First-principles data

| Crystal | System | Functional | Remark | Result |
|---|---|---|---|---|
| second transition state in the aqueous cleavage of the Si-C bond of SiF3-CH2OH (a cluster model of a low-k film, as made or after a plasma) by water | 3 further explicit waters, in pure water, associative path; at this point: Si-O forms, Si-C breaks and H transfer | ωB97M-V/SMD//B3LYP-D4 | - | Si-C Wiberg bond order (bond to the leaving group) 0.41; partial charge on the central Si from IAO population analysis 1.96 e; IAO partial charge of the leaving carbon atom -0.42 e |
| amorphous indium-zinc oxide (2:1 In:Zn) | O atom (of a hydroxyl; neighbours Zn at 2.14 Å (which has 5 O), In at 2.17 Å (6 O), In at 2.22 Å (6 O); H at 0.980 Å; 0.98 Å from the defect) at interstitial H (charge +1; as a hydroxyl; nearest metals In at 2.6 Å, In at 2.6 Å, Zn at 2.7 Å, Zn at 2.8 Å and Zn at 3.0 Å), spectral broadening 1 eV, measured ZnO peak used as the energy calibration standard | r2SCAN with half a core hole | such values missed their lab check; a learned potential made the glass; includes a lasting rearrangement of the glass | leading-edge position of the O K-edge XAS at σ_abs = 0.25 Mb 533.63 eV; O K-edge XAS intensity-weighted average energy (IWAE, 528–548 eV) 539.89 eV; O K-edge XANES peak energy (peak 1 of 2) 538.1 eV; energy of the 2nd of 2 maxima in the oxygen K-edge X-ray absorption spectrum 541.4 eV |
| surface reaction MoF6* + SiI3* → MoF5* + SiFI3* on the mixed Mo/Si-terminated (110) surface of tetragonal MoSi2 | - | harmonic transition-state theory on r2SCAN+rVV10//rev-vdW-DF2 | the same calculation in rev-vdW-DF2 missed its lab check on barriers; the path may rise further; only an estimate, as no saddle converged | common logarithm of the rate constant of the forward reaction in s⁻¹ per site, at 200 °C and unit coverages 6.4; common logarithm of the rate constant of the forward reaction in s⁻¹ per site, at 300 °C and unit coverages 7.6; common logarithm of the rate constant of the forward reaction in s⁻¹ per site, at 400 °C and unit coverages 8.4; log10 of the backward rate constant in site⁻¹ s⁻¹ at 300 °C and unit coverages -7.5 |
| θ-alumina | magnesium substitutional on aluminum (Mg(Al)), aluminum site having 6 oxygen neighbours, mean distance 1.93 Å, excess of spin-up over spin-down worth 2 μB at charge +1 and 1 μB at charge 0 | HISS | from an extrapolated curve; such barriers missed their lab check, and real ones can be far lower | classical barrier for hole capture at charge state 0 (configuration-coordinate diagram) 0.09 eV; nonradiative hole capture barrier in the Marcus approximation, charge state 0 before capture 0.09 eV |
| Si(100)-(2×1), with one H on each dimer atom | Cl atom (in Cl4HMo; bonded to Mo; 5.1 Å above the adsorbate-free surface's top heavy atom) of reacted MoOCl4 (split into Cl4Mo (on H) and O (on Si)), coverage 0.85 per nm² | PBEsol ΔSCF on r2SCAN+rVV10 geometries | its lab check passed, but had no case like this; other products may be lower; less sure, as electrons probably drifted into a level that the hole pulls down | Cl 2p3/2 binding energy (referenced to the vacuum level of the adsorbate-free surface, calibrated to one measured line) 203.26 eV |
| the gas-phase protolysis Ga(C2H5)2F + HF → Ga(C2H5)F2 + C2H6 | - | transition-state theory with Eckart tunneling on CCSD(T)//ωB97X-D3(BJ) | the same calculation in ωB97M-V missed its lab check on rates; its basis overbinds saddles with such heavy atoms, so the barrier is probably too low | log10 k at 100 °C (high-pressure limit, k in cm³ molecule⁻¹ s⁻¹) -17.9; log10 k at 200 °C (high-pressure limit, k in cm³ molecule⁻¹ s⁻¹) -16.9; log10 k at 300 °C (high-pressure limit, k in cm³ molecule⁻¹ s⁻¹) -16.2; log10 k at 400 °C (high-pressure limit, k in cm³ molecule⁻¹ s⁻¹) -15.7 |
| the aqueous cleavage of the Al-N bond of Al(OH)F(H2O)-NHAl(OH)2(H2O) (a cluster model of AlN) by OH⁻ | 3 further explicit waters, etchant at 1 mol/L, hydrolysis | ωB97M-V/SMD//B3LYP-D4 | this method missed its lab check; the metal has fewer neighbors than in many solids, so may react far more easily than its film; the metal may hold too few waters; ωB97M-V's barriers on metals are below measured ones; forms with a further bridge, which can be much lower, were left out | electronic part (gas phase) of the Gibbs activation barrier at 25 °C 60.5 kJ/mol; continuum solvation contribution to the Gibbs energy of activation at 25 °C -7.3 kJ/mol; ΔZPE term of the free-energy barrier ΔG‡ at 25 °C -8.7 kJ/mol; thermal enthalpy component of the free energy barrier at 25 °C -1.3 kJ/mol; ΔG‡ − ΔH‡ at 25 °C (entropic term, −TΔS‡) 3.1 kJ/mol |
| β-gallium oxide | molybdenum substitutional on gallium (Mo(Ga)), gallium site having 6 oxygen neighbours, mean distance 2.00 Å, excess of spin-up over spin-down worth 2 μB at charge +1 and 3 μB at charge 0 | HISS + one-dimensional multiphonon theory with HSE06 coupling | other routes probably dominate; such values missed their lab check badly, and real capture can be far faster | electron capture cross section by direct multiphonon emission at 300 K for the defect in charge state +1 6e-16 cm² |
| V_N–F complex near the Si3N4/polar GaN interface | interface 2, GaN (000-1) (N face)/amorphous Si3N4, d = 1.4 Å into the Si3N4 | DFT-HSE06 | one site in one model; this method missed its lab check | Fermi level position above the GaN VBM where the stable charge state changes between +2 and 0 1.83 eV |
| amorphous indium-zinc oxide (1:5 In:Zn) | Zn atom (bonded to 3 O; to 4 O without the defect; 2.29 Å from the defect) at an O vacancy holding two H (charge 0; as two H on metals; the missing O was bonded to 4 Zn; nearest metals Zn at 1.7 Å, Zn at 2.0 Å, Zn at 2.1 Å, Zn at 2.6 Å and In at 3.1 Å) | HSE06 on r2SCAN geometries | such values missed their lab check; a learned potential made the glass | ⁶⁷Zn quadrupole coupling C_Q (eQV_zz/h) 49.7 MHz |
| germanium (Ge) | indium–silicon defect pair (In(Ge)–Si(Ge)), at the measured lattice, charge -1, atom: Ge with 3 Ge at 2.43 Å and 1 In at 2.56 Å, 2.6 Å from the defect | r2SCAN ΔSCF | such values missed their lab check; one k-point can split like atoms by about 0.3 eV | Ge 2p core-level shift (CLS) referenced to the ideal bulk crystal -0.61 eV; Ge 2p BE shift due to initial-state effects, relative to the perfect lattice -0.58 eV; final-state term of the Ge 2p CLS (referenced to the defect-free bulk) -0.03 eV |
| β-Si3N4(10-10) with 4.5 NH2 and 4.5 NH per nm² | surface N atom (bonded to 2 H and Si, and to Ga of the adsorbate; donating 2 H bonds to N; 0.1 Å above the adsorbate-free surface's top heavy atom) beside intact adsorbed GaMe3, coverage 0.76 per nm² | r2SCAN on r2SCAN+rVV10 geometries | - | net Bader charge of the nitrogen atom in the ground state -1.68 e; final-state Bader charge of N, including the core-hole charge -1.50 e |